DFT results

r²SCAN+rVV10 gives the band of the rock of BH2 bonded to two Si (mixed with the twist of BH2 bonded to two Si; one mode per cell) at the reacting site after the step B2H6(g) → BH3* + BH3(g) (at the two atoms of one dimer (bare Si and bare Si)) on Si(001)-(2×1) surface terminated with hydrogen except at the reaction site (in-plane cell area of 2.4 nm²) (remark: not checked against measurements; this method's intensities are noisy on Si and Ge, and weak ones by twofold or more; the product may have lower forms) an infrared intensity (per cell, field normal to the surface) of 0.1 km/mol. rev-vdW-DF2 gives the band of the N-H stretch of weakly hydrogen-bonded NH bonded to two Si (2 modes per cell) at the reacting site before the step Mo(CO)6 → Mo(CO)5* + CO on β-Si3N4(0001) with 6.0 NH2 and 6.0 NH per nm² (1.5 nm² cell) (remark: not checked against measurements) an infrared intensity (per cell, field normal to the surface) of 25 km/mol. DFT-PBEsol predicts that the band of the C-H stretch of CH bonded to three C (mixed with the motion of the slab's own bonds; 16 modes per cell) on diamond(100)-(2×1), with one H on each dimer atom (in-plane cell area of 1.0 nm²) (remark: not checked against measurements; rough, from few k-points) has an infrared intensity (per cell, summed over both in-plane directions) of 380 km/mol. DFT-PBEsol gives the band of the antisymmetric N-C stretch of CH3 bonded to N (mixed with the rock of CH3 bonded to N; the higher in wavenumber of 2 such; one mode per cell) at the reacting site before the step O-Hf(C5H5)(NMe2)2* → O-HfH(C5H5)(NMe2)* + MeN=CH2 (earlier: HfCp(NMe2)3 binds at O-H and loses NMe2 as HNMe2) on OH-terminated α-cristobalite SiO$_2$(101) with 4.9 single Si-OH groups per nm² (in-plane cell area of 1.6 nm²) (remark: not checked against measurements) an infrared intensity (per cell, field normal to the surface) of 10 km/mol. DFT-PBEsol gives the band of the O-H stretch of OH bonded to three Zn (one mode per cell) at the reacting site after the step O-H* + SiMe3(NMe2) → O-SiMe3* + HNMe2 on hydroxylated wurtzite ZnO(0001) surface at a bridging OH coverage of 5.6 nm⁻² (in-plane cell area of 1.1 nm²) (remark: not checked against measurements; the slab has an unscreened polarization field; the product may have lower forms) an infrared intensity (per cell, field normal to the surface) of 21 km/mol. rev-vdW-DF2 predicts that the band of the N-H stretch of NH bonded to Al and Mo (one mode per cell) at the reacting site after the step N-H* + MoO2Cl2 → N-MoO2Cl* + HCl on (NH$_2$ + H)/AlN(10$\bar{1}$0) at full coverage (one NH$_2$ atop each surface Al, one H atop each surface N) (in-plane cell area of 0.9 nm²) (remark: not checked against measurements; the product may have lower forms) has an infrared intensity (per cell, field normal to the surface) of 0.0 km/mol. r²SCAN+rVV10 gives the band of the skeletal bend at S bonded to C and three Co (mixed with the Co-S stretch of S bonded to C and three Co; skeletal bend at Co bonded to 9 Co and S; one mode per cell) at the reacting site after the step EtSH → SEt* + H* (EtSH dissociates at a bond to H) on bare Co(0001) surface (in-plane cell area of 0.8 nm²) (remark: not checked against measurements; the product may have lower forms) an infrared intensity (per cell, field normal to the surface) of 0.0 km/mol. DFT-PBEsol predicts that the band of the scissor of GeH2 bonded to two Ge (2 modes per cell) at the reacting site before the step H* + H* → H2(g) (with both atoms from the first of two neighbouring top atoms that aren't dimerised (GeH-H and GeH-H); each site atom also has an outer H) on (2×1) phase of H-covered Ge(001) (in-plane cell area of 2.6 nm²) (remark: not checked against measurements; rough, from few k-points) has an infrared intensity (per cell, summed over both in-plane directions) of 18 km/mol.